Simulation summary

r2SCAN+rVV10 predicts that a neutral Bi vacancy (V_{Bi}) (next to 3 Bi and 3 Se) in trigonal SnBiSe in P3m1 (cell size N_atoms = 24) has a mean outward NN displacement Δr around the defect of -0.192 angstrom and a largest displacement magnitude among host-lattice atoms of 1.107 angstrom. SevenNet-l3i5 (machine-learned potential) predicts that Li substituting for Au in MgAu2Sn in P4/mmm (1 in 16) (remark: doubtful: it relaxed to a cell whose proportions differ from the given one's by over 8%) has an energy of substitution of -0.22 eV.